Calculated properties

Al(CH$_3$CH(CH$_2$)CH$_3$)3I(a) → Al(CH$_3$CH(CH$_2$)CH$_3$)3(a) + I(a) on Al-terminated D0_23-type ZrAl$_3$(110) / rev-vdW-DF2 (remark: a reactant or product has no intact minimum) / d$_{TS}$(Al-I), breaking bond: 3.94 Å / magnitude of the TS imaginary frequency with the slab atoms held fixed: 24 1/cm / Bader charge on the adsorbate in the transition state (net): -0.85 e / zero-point energy correction to the forward activation energy: 0.01 eV
adsorbed AlH(CH$_3$)$_2$I → adsorbed AlH(CH$_3$)$_2$ + adsorbed I on θ-CuAl$_2$(101) with Al/Cu termination / rev-vdW-DF2 (remark: the barrier may be far too high, as the path may not begin at the reactant's lowest pose) / d$_{TS}$(Al-I), breaking bond: 3.37 Å / magnitude of the TS imaginary frequency with the slab atoms held fixed: 66 1/cm / Bader charge on the adsorbate in the transition state (net): -0.66 e / zero-point energy correction to the forward activation energy: 0.01 eV